Relaxed structures from a DFT study of these cases:
- a Si vacancy with N in place of C beside it near the interface of nitrided SiO2 on the polar faces of 4H-SiC
- a Si vacancy near the interface of nitrided SiO2 on the polar faces of 4H-SiC

They can include metastable forms and reference structures, such as a clean host or a free molecule. Learned potentials proposed many of the starting structures, and made any amorphous part.

A periodic cell (C82H3N14O62Si121, charge +1), relaxed in HSE06:
282
Lattice="11.0972 0 0 -0.4268 11.089 0 -0.4669 -0.38 26.8402" pbc="T T T"
C 7.968 0.707 0.566
C 2.007 2.068 0.739
C 3.262 7.301 0.719
C 0.182 7.954 0.7
C 10.106 2.947 0.823
C 6.314 6.525 0.775
C 1.189 5.068 0.895
N 8.349 8.797 0.924
N 5.377 9.577 0.907
N 10.521 10.98 0.931
N 4.979 1.384 0.961
N 7.066 3.615 0.999
N 4.163 4.291 1.013
N 9.222 5.834 1.039
N 2.424 10.258 0.979
Si 9.706 1.143 1.331
Si 5 7.864 1.311
Si 10.023 9.297 1.319
Si 7.077 10.018 1.281
Si 1.552 0.334 1.386
Si 6.655 1.909 1.371
Si 3.732 2.595 1.394
Si 0.741 3.339 1.447
Si 8.747 4.144 1.448
Si 8.02 7.086 1.428
Si 1.964 8.561 1.36
Si 4.11 10.768 1.397
Si 5.813 4.784 1.46
Si 2.918 5.527 1.453
Si -0.186 6.261 1.487
C 9.654 1.143 3.236
C 4.961 7.784 3.227
C 10.1 9.251 3.237
C 7.097 10.04 3.21
C 1.549 0.39 3.28
C 6.677 1.864 3.268
C 3.68 2.597 3.292
C 0.716 3.344 3.317
C 8.797 4.097 3.314
C 5.822 4.834 3.327
C 2.851 5.578 3.323
C -0.147 6.304 3.338
C 7.947 7.066 3.301
C 1.961 8.513 3.263
C 4.107 10.745 3.288
Si 6.243 0.149 3.9
Si 3.25 0.879 3.927
Si 0.27 1.613 3.902
Si 8.374 2.361 3.899
Si 5.39 3.096 3.922
Si 2.425 3.841 3.929
Si 10.511 4.577 3.92
Si 7.522 5.337 3.932
Si 4.554 6.073 3.923
Si 1.562 6.805 3.932
Si 9.657 7.551 3.915
Si 6.667 8.307 3.875
Si 3.679 9.017 3.89
Si 0.694 9.757 3.905
Si 8.806 10.495 3.858
C 6.236 0.143 5.806
C 3.245 0.882 5.836
C 0.263 1.621 5.799
C 8.372 2.359 5.792
C 5.383 3.096 5.82
C 2.413 3.85 5.814
C 10.502 4.595 5.791
C 7.513 5.331 5.813
C 4.55 6.073 5.81
C 1.56 6.819 5.831
C 9.65 7.552 5.799
C 6.66 8.289 5.783
C 3.681 9.017 5.804
C 0.696 9.765 5.821
C 8.799 10.486 5.763
Si 9.648 1.114 6.386
Si 6.667 1.865 6.421
Si 3.673 2.607 6.447
Si 0.687 3.365 6.373
Si 8.793 4.095 6.393
Si 5.81 4.826 6.433
Si 2.849 5.579 6.422
Si -0.165 6.326 6.398
Si 7.941 7.055 6.415
Si 4.965 7.791 6.428
Si 10.08 9.268 6.415
Si 7.093 10.002 6.409
Si 4.103 10.738 6.44
Si 1.538 0.403 6.459
Si 1.983 8.547 6.458
C 0.652 3.408 8.225
C 9.644 1.103 8.261
C 6.663 1.862 8.312
C 8.78 4.097 8.266
C 5.8 4.811 8.329
C 2.856 5.578 8.302
C -0.169 6.344 8.271
C 7.943 7.038 8.31
C 4.967 7.778 8.323
C 10.082 9.264 8.307
C 7.091 9.99 8.307
C 1.517 0.429 8.408
C 3.659 2.602 8.355
C 1.989 8.57 8.388
C 4.1 10.738 8.356
Si 10.041 2.843 8.81
Si 1.126 5.144 8.844
Si 7.945 0.623 8.925
Si 7.096 3.588 8.926
Si 9.242 5.807 8.909
Si 6.239 6.531 8.946
Si 0.267 8.043 8.944
Si 8.376 8.759 8.931
Si 10.9 -0.115 8.954
Si 4.964 1.373 8.956
Si 1.902 2.207 8.957
Si 4.099 4.312 8.979
Si 3.267 7.293 8.969
Si 5.392 9.489 8.954
Si 2.394 10.32 9.037
C 10.113 2.77 10.655
C 1.16 5.113 10.697
N 10.319 10.887 10.71
C 7.974 0.603 10.822
C 5.021 1.321 10.848
C 7.147 3.562 10.818
C 9.278 5.767 10.805
C 6.249 6.48 10.843
C 0.272 8.03 10.844
C 8.392 8.724 10.822
Si 0.803 3.286 10.91
C 4.077 4.2 10.894
C 3.275 7.259 10.872
C 5.409 9.437 10.861
C 2.359 10.337 11.063
Si 9.724 1.069 11.356
Si 6.731 1.849 11.445
Si 8.895 4.017 11.383
Si -0.116 6.262 11.446
Si 7.982 6.99 11.417
Si 10.094 9.278 11.417
Si 5.851 4.743 11.489
Si 2.835 5.5 11.484
Si 4.99 7.701 11.505
Si 1.969 8.474 11.52
Si 7.132 9.963 11.454
Si 4.232 10.714 11.525
Si 3.704 2.382 11.605
C 2.39 0.351 11.932
C 0.964 3.183 12.652
C 9.848 1.087 13.243
C 1.81 0.284 13.313
C 6.779 1.833 13.314
C 9 3.981 13.281
C 8.054 7.001 13.275
C 10.179 9.271 13.322
C 7.185 9.955 13.339
C 5.978 4.774 13.395
C 2.881 5.444 13.414
C -0.057 6.18 13.386
C 5.026 7.663 13.42
C 2.035 8.403 13.377
C 4.258 10.661 13.403
C 3.811 2.554 13.46
Si 0.508 1.744 13.687
Si -0.253 4.278 13.713
Si 2.317 3.669 13.823
Si 8.531 2.294 13.874
Si 7.756 5.269 13.89
Si 9.74 7.522 13.91
Si 3.755 8.92 13.942
Si 8.888 10.497 13.915
Si 6.369 0.113 13.979
Si 5.544 3.083 14.035
Si 6.766 8.204 13.964
Si 0.791 9.651 14.01
Si 3.497 0.84 14.083
Si 4.613 5.899 14.053
Si 1.625 6.662 14.082
C 0.805 3.191 14.991
H 6.78 8.2 15.444
O 8.539 2.143 15.509
O 8.061 5.378 15.495
O 8.657 10.707 15.545
N 9.575 7.729 15.617
O 3.533 8.903 15.553
N 6.419 0.389 15.711
O 3.749 0.905 15.699
O 4.59 5.605 15.683
N 5.494 3.062 15.787
N 1.684 6.759 15.85
N 0.779 9.404 15.76
H 0.719 3.167 16.073
Si 8.051 0.735 16.184
Si 5.178 1.432 16.344
Si 2.165 8.408 16.273
Si 9.077 6.264 16.393
Si 5.085 4.46 16.748
O 10.449 5.395 16.664
Si -0.577 8.751 16.659
Si 0.669 6.229 17.179
O 6.186 5.175 17.697
O 8.304 6.723 17.702
O 0.073 7.661 17.68
O 8.039 0.882 17.757
O 3.989 3.893 17.833
O 2.596 8.427 17.799
O 9.83 9.669 17.796
O 5.004 1.501 17.951
Si 6.956 6.348 18.497
O 1.198 5.647 18.614
O 6.061 7.689 18.643
O 0.341 0.618 18.795
Si 4.055 2.561 18.772
O 2.574 1.95 18.938
Si 10.069 10.444 19.197
Si 7.694 0.377 19.252
Si 2.519 8.841 19.344
O 6.091 10.343 19.256
O 2.133 10.405 19.391
Si 1.769 0.718 19.561
Si 5.606 8.842 19.689
O 8.629 10.801 19.761
O 7.501 5.82 19.91
O 4.017 8.749 19.92
Si 0.725 6.369 20.037
O 7.477 1.713 20.124
O 10.186 6.211 20.127
O 1.485 7.822 20.075
O 4.638 2.796 20.244
O -0.327 9.802 20.546
O 8.96 3.882 20.846
Si 8.847 5.51 20.752
O 6.274 8.476 21.102
O 1.438 0.865 21.151
Si 7.956 2.7 21.33
O 1.22 5.666 21.41
Si 5.156 2.614 21.762
Si 0.233 10.679 21.819
O 6.582 3.374 21.881
O 5.461 1.073 22.169
O 8.581 6.102 22.221
O 7.62 10.438 22.159
O 8.678 1.842 22.501
Si 6.632 9.212 22.477
O 10.542 0.047 22.753
O 4.032 3.124 22.786
O 1.278 9.927 22.801
Si 8.992 0.335 23.005
Si 1.309 5.776 23.015
O 5.331 9.801 23.224
O 7.358 8.155 23.41
Si 5.298 0.221 23.534
O 1.862 4.364 23.536
Si 7.739 6.604 23.484
O 2.344 6.922 23.477
O 6.4 5.718 23.692
O -0.08 6.099 23.764
O 3.741 0.212 23.879
Si 3.207 3.665 24.054
Si 2.041 10.37 24.166
O 8.643 0.023 24.573
O 4.58 7.329 24.716
O 6.153 0.837 24.785
O 4.203 4.694 24.803
Si 5.295 5.879 24.848
O 8.646 6.549 24.8
Si 2.985 7.535 24.815
O 2.554 9.066 24.946
O 1.517 0.154 25.13
O 2.652 2.549 25.089
Si 10.124 6.053 25.111
O -0.053 2.181 25.238
O 8.266 2.363 25.37
Si 7.609 0.858 25.519
O 9.958 4.48 25.5
Si 1.425 1.669 25.695
Si 9.725 2.918 25.843
O 6.106 5.887 26.24
O 2.524 6.729 26.156
O -0.31 7.147 26.15
H 0.764 4.692 26.646

A periodic cell (C82H3N14O62Si121, net moment 1 μB), relaxed in HSE06:
282
Lattice="11.0972 0 0 -0.4268 11.089 0 -0.4669 -0.38 26.8402" pbc="T T T"
C 7.987 0.701 0.557
C 2.026 2.061 0.733
C 3.283 7.293 0.705
C 0.2 7.946 0.694
C 10.125 2.94 0.819
C 6.332 6.521 0.766
N 5.002 1.378 0.947
C 1.209 5.06 0.884
N 8.369 8.788 0.911
N 5.4 9.568 0.892
N 10.54 10.971 0.92
N 7.09 3.61 0.991
N 4.189 4.285 0.996
N 9.242 5.825 1.03
N 2.445 10.25 0.964
Si 9.726 1.134 1.327
Si 5.021 7.856 1.306
Si 1.986 8.551 1.35
Si 10.041 9.288 1.315
Si 7.099 10.008 1.275
Si 1.573 0.324 1.379
Si 6.678 1.903 1.365
Si 3.756 2.589 1.385
Si 0.761 3.333 1.444
Si 2.941 5.518 1.442
Si 8.041 7.078 1.424
Si 4.134 10.759 1.385
Si 8.769 4.137 1.45
Si 5.837 4.78 1.453
Si -0.167 6.251 1.484
C 9.678 1.134 3.228
C 4.986 7.775 3.215
C 1.985 8.498 3.244
C 10.12 9.24 3.225
C 7.123 10.031 3.2
C 1.571 0.379 3.265
C 6.707 1.857 3.253
C 3.708 2.591 3.276
C 0.74 3.334 3.308
C 8.824 4.089 3.314
C 5.85 4.832 3.315
C 2.877 5.567 3.307
C -0.127 6.29 3.331
C 7.972 7.059 3.295
C 4.135 10.735 3.268
Si 6.271 0.142 3.889
Si 3.277 0.869 3.907
Si 0.294 1.604 3.897
Si 8.401 2.353 3.901
Si 5.424 3.091 3.905
Si 2.449 3.832 3.922
Si 10.539 4.564 3.93
Si 7.55 5.33 3.934
Si 4.577 6.065 3.919
Si 1.584 6.787 3.918
Si 9.682 7.54 3.918
Si 6.691 8.3 3.874
Si 3.703 9.007 3.877
Si 0.715 9.74 3.887
Si 8.831 10.487 3.858
C 6.27 0.14 5.786
C 3.276 0.872 5.801
C 0.292 1.607 5.788
C 8.406 2.351 5.792
C 5.431 3.095 5.788
C 2.442 3.836 5.8
C 10.538 4.573 5.803
C 7.549 5.326 5.811
C 4.573 6.065 5.804
C 1.58 6.789 5.804
C 9.679 7.539 5.801
C 6.686 8.284 5.78
C 3.703 9.005 5.78
C 0.718 9.737 5.783
C 8.827 10.48 5.762
Si 1.566 0.368 6.416
Si 9.681 1.109 6.399
Si 6.7 1.861 6.42
Si 3.728 2.602 6.402
Si 0.725 3.341 6.399
Si 8.825 4.085 6.408
Si 5.844 4.824 6.426
Si 2.869 5.563 6.422
Si -0.136 6.306 6.412
Si 7.97 7.052 6.423
Si 4.986 7.786 6.425
Si 2 8.511 6.421
Si 10.108 9.259 6.417
Si 7.12 10 6.412
Si 4.136 10.731 6.413
C 1.555 0.36 8.32
C 9.679 1.103 8.276
C 6.697 1.864 8.308
C 3.739 2.605 8.268
C 0.722 3.346 8.268
C 8.82 4.09 8.28
C 5.839 4.822 8.314
C 2.87 5.561 8.301
C -0.141 6.312 8.288
C 7.97 7.045 8.314
C 4.982 7.781 8.318
C 1.996 8.509 8.31
C 10.108 9.261 8.309
C 7.116 9.995 8.306
C 4.135 10.733 8.302
Si 2.031 2.094 8.843
Si 7.973 0.631 8.936
Si 4.987 1.368 8.938
Si 10.09 2.837 8.853
Si 7.123 3.594 8.934
Si 1.153 5.097 8.89
Si 9.259 5.807 8.929
Si 6.261 6.548 8.946
Si 0.286 8.028 8.942
Si 8.399 8.771 8.943
Si 2.429 10.234 8.941
Si -0.157 -0.114 8.964
Si 4.136 4.322 8.952
Si 3.276 7.282 8.96
Si 5.408 9.501 8.953
C 2.112 2.282 10.64
C 10.091 2.808 10.701
N 10.33 10.927 10.727
C 7.972 0.639 10.831
C 4.992 1.372 10.839
C 7.136 3.599 10.827
C 1.144 5.128 10.756
C 9.265 5.797 10.828
C 6.264 6.547 10.84
C 0.261 8.053 10.848
C 8.402 8.769 10.836
C 2.561 10.104 10.795
C 4.148 4.329 10.864
C 3.266 7.266 10.868
C 5.411 9.489 10.857
Si 0.718 3.345 11.147
Si 9.718 1.106 11.396
Si 6.697 1.876 11.44
Si 8.867 4.053 11.425
Si 7.979 7.044 11.431
Si 10.102 9.322 11.439
Si 3.714 2.592 11.488
Si 5.864 4.825 11.476
Si 2.835 5.535 11.491
Si -0.137 6.3 11.48
Si 4.974 7.755 11.495
Si 1.961 8.496 11.503
Si 7.116 10.001 11.454
Si 4.145 10.749 11.492
C 0.747 3.297 12.872
C 9.746 1.153 13.29
C 6.688 1.886 13.31
C 8.908 4.046 13.338
C 7.996 7.058 13.294
C 7.111 10.01 13.342
C 3.685 2.606 13.403
C 5.905 4.833 13.387
C 2.819 5.502 13.426
C -0.133 6.255 13.428
C 4.962 7.724 13.416
C 1.956 8.492 13.385
C 10.123 9.332 13.358
C 4.127 10.723 13.386
Si 0.343 1.842 13.935
Si 8.424 2.348 13.893
Si 2.208 3.738 13.892
Si -0.374 4.384 13.879
Si 7.666 5.328 13.911
Si 9.676 7.589 13.939
Si 3.675 8.982 13.94
Si 8.812 10.553 13.93
Si 6.266 0.166 13.958
C 1.573 0.438 13.973
Si 5.435 3.132 13.998
Si 6.697 8.263 13.965
Si 3.359 0.902 14.109
Si 4.549 5.961 14.051
Si 1.558 6.725 14.085
Si 0.707 9.725 14.126
C 0.709 3.348 15.183
H 6.713 8.257 15.445
O 8.451 2.181 15.532
O 7.957 5.443 15.524
O 3.473 8.919 15.562
O 8.6 10.735 15.569
N 6.36 0.424 15.699
O 3.733 0.996 15.711
O 4.55 5.672 15.69
N 9.507 7.768 15.656
N 5.436 3.125 15.759
N 1.624 6.76 15.866
N 0.729 9.367 15.856
Si 7.984 0.757 16.181
Si 5.152 1.497 16.33
H 0.683 3.334 16.271
Si 2.13 8.393 16.304
Si 8.99 6.309 16.415
Si 5.03 4.506 16.733
O 10.351 5.425 16.694
Si -0.629 8.741 16.721
Si 0.601 6.227 17.184
O 6.127 5.194 17.716
O 8.234 6.768 17.736
O 0.009 7.642 17.742
O 7.975 0.884 17.76
O 3.938 3.928 17.828
O 2.595 8.365 17.827
O 9.769 9.667 17.847
O 5.016 1.564 17.947
Si 6.892 6.361 18.52
O 1.151 5.63 18.613
O 5.984 7.691 18.684
O 0.304 0.64 18.807
Si 4.032 2.593 18.756
O 2.564 1.944 18.918
Si 10.026 10.472 19.219
Si 7.646 0.396 19.256
O 6.056 10.349 19.291
O 2.076 10.389 19.35
Si 2.483 8.828 19.352
Si 1.749 0.719 19.539
Si 5.556 8.854 19.725
O 9.022 -0.227 19.786
O 7.451 5.824 19.929
Si 0.687 6.362 20.029
O 3.967 8.781 19.973
O 7.415 1.734 20.126
O 10.148 6.21 20.131
O 1.448 7.816 20.093
O 4.598 2.821 20.242
O -0.365 9.826 20.566
O 8.924 3.886 20.846
Si 8.809 5.514 20.752
O 1.45 0.868 21.138
O 6.239 8.479 21.13
Si 7.915 2.708 21.329
O 1.19 5.652 21.402
Si 5.126 2.623 21.751
Si 0.226 10.703 21.82
O 6.548 3.388 21.887
O 5.44 1.085 22.167
O 8.567 6.106 22.225
O 7.639 10.416 22.165
O 8.637 1.841 22.494
Si 6.629 9.213 22.496
O 10.546 0.099 22.757
O 4.001 3.126 22.777
O 1.268 9.941 22.799
Si 8.987 0.344 23.001
Si 1.291 5.776 23.004
O 5.342 9.823 23.247
O 7.344 8.15 23.431
Si 5.296 0.242 23.541
O 1.841 4.369 23.542
Si 7.731 6.599 23.493
O 2.334 6.919 23.46
O 6.397 5.706 23.688
O -0.094 6.11 23.754
O 3.74 0.217 23.886
Si 3.19 3.669 24.051
Si 2.04 10.371 24.163
O 8.639 0.027 24.567
O 4.578 7.324 24.684
O 6.156 0.865 24.784
O 4.194 4.694 24.794
Si 5.29 5.875 24.84
O 8.641 6.538 24.807
Si 2.984 7.529 24.797
O 2.554 9.06 24.927
O 1.518 0.149 25.131
O 2.649 2.547 25.083
Si 10.124 6.051 25.11
O -0.047 2.175 25.233
O 8.278 2.367 25.366
Si 7.614 0.865 25.519
O 9.974 4.474 25.49
Si 1.429 1.664 25.696
Si 9.737 2.915 25.844
O 2.539 6.724 26.141
O -0.301 7.143 26.142
O 6.105 5.89 26.226
H 0.781 4.684 26.635

A periodic cell (C82H3N14O62Si121, net moment 3 μB), relaxed in HSE06:
282
Lattice="11.0972 0 0 -0.4268 11.089 0 -0.4669 -0.38 26.8402" pbc="T T T"
C 7.987 0.701 0.558
C 2.026 2.061 0.733
C 3.283 7.293 0.706
C 0.2 7.946 0.695
C 10.126 2.94 0.82
C 6.332 6.52 0.767
N 5.003 1.377 0.947
C 1.209 5.059 0.885
N 8.369 8.787 0.911
N 5.401 9.567 0.893
N 10.54 10.97 0.92
N 7.09 3.609 0.991
N 4.189 4.284 0.997
N 9.242 5.825 1.03
N 2.445 10.25 0.964
Si 9.726 1.134 1.328
Si 5.021 7.856 1.306
Si 1.986 8.551 1.35
Si 10.041 9.288 1.316
Si 7.099 10.008 1.275
Si 1.573 0.324 1.379
Si 6.679 1.903 1.366
Si 3.756 2.588 1.385
Si 0.761 3.332 1.445
Si 2.941 5.518 1.443
Si 8.041 7.078 1.424
Si 4.134 10.759 1.386
Si 8.769 4.137 1.451
Si 5.837 4.779 1.453
Si -0.167 6.25 1.484
C 9.678 1.134 3.229
C 4.987 7.774 3.216
C 1.985 8.498 3.245
C 10.12 9.239 3.226
C 7.123 10.03 3.2
C 1.572 0.379 3.265
C 6.707 1.856 3.254
C 3.708 2.59 3.277
C 0.74 3.334 3.309
C 8.824 4.088 3.314
C 5.85 4.831 3.316
C 2.877 5.566 3.307
C -0.127 6.29 3.331
C 7.972 7.058 3.295
C 4.135 10.735 3.269
Si 6.272 0.142 3.89
Si 3.278 0.869 3.908
Si 0.294 1.603 3.898
Si 8.402 2.353 3.902
Si 5.424 3.091 3.906
Si 2.449 3.831 3.922
Si 10.539 4.563 3.93
Si 7.55 5.33 3.934
Si 4.577 6.064 3.919
Si 1.584 6.786 3.918
Si 9.683 7.54 3.918
Si 6.692 8.3 3.874
Si 3.703 9.006 3.877
Si 0.715 9.74 3.887
Si 8.831 10.487 3.859
C 6.271 0.139 5.786
C 3.278 0.871 5.801
C 0.293 1.606 5.789
C 8.406 2.351 5.793
C 5.431 3.095 5.789
C 2.442 3.835 5.801
C 10.538 4.573 5.803
C 7.549 5.326 5.812
C 4.573 6.064 5.804
C 1.58 6.788 5.803
C 9.68 7.539 5.802
C 6.686 8.284 5.78
C 3.704 9.004 5.78
C 0.719 9.737 5.784
C 8.828 10.48 5.763
Si 1.568 0.367 6.418
Si 9.682 1.109 6.4
Si 6.7 1.86 6.42
Si 3.728 2.602 6.403
Si 0.725 3.342 6.399
Si 8.825 4.085 6.409
Si 5.844 4.824 6.427
Si 2.869 5.562 6.422
Si -0.136 6.305 6.412
Si 7.97 7.052 6.423
Si 4.986 7.786 6.426
Si 2 8.509 6.42
Si 10.108 9.26 6.418
Si 7.12 9.999 6.413
Si 4.138 10.73 6.412
C 1.558 0.359 8.324
C 9.68 1.103 8.278
C 6.697 1.864 8.309
C 3.738 2.604 8.269
C 0.72 3.347 8.267
C 8.819 4.09 8.28
C 5.839 4.822 8.314
C 2.87 5.56 8.301
C -0.142 6.312 8.288
C 7.971 7.046 8.314
C 4.982 7.78 8.318
C 1.996 8.505 8.306
C 10.109 9.262 8.31
C 7.117 9.995 8.306
C 4.137 10.731 8.3
Si 2.028 2.097 8.844
Si 7.974 0.63 8.937
Si 4.986 1.367 8.938
Si 10.09 2.838 8.853
Si 7.123 3.594 8.934
Si 1.153 5.098 8.89
Si 9.259 5.807 8.929
Si 6.262 6.548 8.946
Si 0.286 8.028 8.942
Si 8.401 8.772 8.944
Si 2.432 10.226 8.939
Si -0.154 -0.113 8.965
Si 4.136 4.321 8.952
Si 3.276 7.279 8.96
Si 5.409 9.5 8.953
C 2.109 2.302 10.638
C 10.091 2.811 10.701
N 10.338 10.931 10.731
C 7.974 0.639 10.832
C 4.989 1.37 10.84
C 7.135 3.598 10.827
C 1.143 5.136 10.757
C 9.264 5.798 10.828
C 6.265 6.547 10.84
C 0.263 8.055 10.848
C 8.405 8.771 10.836
C 2.574 10.082 10.785
C 4.15 4.328 10.865
C 3.269 7.26 10.868
C 5.414 9.487 10.857
Si 0.716 3.356 11.147
Si 9.72 1.109 11.397
Si 6.695 1.875 11.439
Si 8.866 4.054 11.424
Si 7.98 7.046 11.431
Si 10.105 9.324 11.441
Si 3.713 2.593 11.489
Si 5.864 4.826 11.476
Si 2.836 5.534 11.492
Si -0.139 6.304 11.48
Si 4.975 7.754 11.495
Si 1.966 8.488 11.501
Si 7.118 10.001 11.455
Si 4.145 10.745 11.49
C 0.746 3.298 12.873
C 9.745 1.155 13.291
C 6.687 1.886 13.31
C 8.906 4.048 13.338
C 7.996 7.06 13.295
C 7.11 10.011 13.343
C 3.684 2.607 13.404
C 5.904 4.834 13.388
C 2.818 5.502 13.427
C -0.135 6.257 13.428
C 4.961 7.725 13.416
C 1.955 8.493 13.384
C 10.123 9.333 13.359
C 4.124 10.724 13.386
Si 0.341 1.845 13.94
Si 8.422 2.349 13.893
Si 2.206 3.739 13.893
Si -0.376 4.386 13.879
Si 7.665 5.329 13.911
Si 9.676 7.59 13.94
Si 3.674 8.982 13.941
Si 8.812 10.555 13.93
Si 6.264 0.167 13.958
C 1.569 0.442 13.984
Si 5.434 3.133 13.998
Si 6.696 8.264 13.965
Si 3.358 0.904 14.112
Si 4.549 5.962 14.051
Si 1.557 6.726 14.084
Si 0.706 9.726 14.129
C 0.706 3.35 15.185
H 6.713 8.257 15.445
O 8.45 2.182 15.532
O 7.956 5.444 15.524
O 3.473 8.918 15.562
O 8.6 10.736 15.569
N 6.36 0.424 15.699
O 3.734 0.996 15.713
O 4.55 5.673 15.69
N 9.507 7.769 15.657
N 5.436 3.126 15.759
N 1.623 6.759 15.866
N 0.729 9.366 15.857
Si 7.983 0.759 16.181
Si 5.154 1.498 16.331
H 0.68 3.338 16.272
Si 2.13 8.392 16.305
Si 8.989 6.31 16.415
Si 5.03 4.507 16.734
O 10.349 5.426 16.694
Si -0.63 8.74 16.723
Si 0.601 6.226 17.185
O 6.126 5.194 17.716
O 8.233 6.769 17.736
O 0.009 7.642 17.742
O 7.975 0.886 17.76
O 3.938 3.928 17.828
O 2.596 8.363 17.827
O 9.768 9.667 17.848
O 5.018 1.565 17.948
Si 6.891 6.362 18.521
O 1.15 5.629 18.614
O 5.984 7.692 18.684
O 0.304 0.639 18.806
Si 4.032 2.593 18.756
O 2.565 1.942 18.916
Si 10.026 10.472 19.22
Si 7.646 0.397 19.256
O 2.077 10.388 19.349
O 6.055 10.35 19.291
Si 2.483 8.827 19.352
Si 1.75 0.718 19.538
Si 5.556 8.855 19.725
O 9.022 -0.225 19.785
O 7.452 5.825 19.929
Si 0.687 6.362 20.029
O 3.967 8.781 19.974
O 7.414 1.734 20.126
O 10.148 6.209 20.132
O 1.447 7.816 20.093
O 4.597 2.822 20.242
O -0.365 9.827 20.567
O 8.923 3.886 20.847
Si 8.809 5.514 20.752
O 1.452 0.868 21.136
O 6.241 8.48 21.13
Si 7.914 2.708 21.33
O 1.189 5.652 21.402
Si 5.125 2.624 21.752
Si 0.226 10.704 21.82
O 6.547 3.389 21.887
O 5.439 1.085 22.168
O 8.567 6.107 22.226
O 7.642 10.415 22.167
O 8.635 1.841 22.494
Si 6.63 9.213 22.496
O 10.548 0.102 22.758
O 3.999 3.127 22.777
O 1.268 9.942 22.799
Si 8.988 0.344 23.002
Si 1.29 5.776 23.005
O 5.343 9.824 23.246
O 7.343 8.149 23.432
Si 5.297 0.242 23.541
O 1.84 4.37 23.544
Si 7.731 6.598 23.494
O 2.333 6.919 23.461
O 6.396 5.705 23.689
O -0.095 6.111 23.754
O 3.74 0.216 23.888
Si 3.189 3.669 24.052
Si 2.04 10.371 24.163
O 8.641 0.027 24.568
O 4.578 7.324 24.684
O 6.157 0.865 24.784
O 4.194 4.693 24.795
Si 5.289 5.875 24.841
O 8.64 6.537 24.808
Si 2.984 7.529 24.798
O 2.553 9.06 24.928
O 1.517 0.149 25.132
O 2.649 2.547 25.084
Si 10.124 6.051 25.11
O -0.047 2.175 25.234
O 8.279 2.367 25.367
Si 7.615 0.865 25.52
O 9.975 4.474 25.49
Si 1.429 1.663 25.697
Si 9.737 2.915 25.844
O 2.539 6.724 26.142
O -0.301 7.142 26.142
O 6.104 5.89 26.227
H 0.782 4.683 26.636
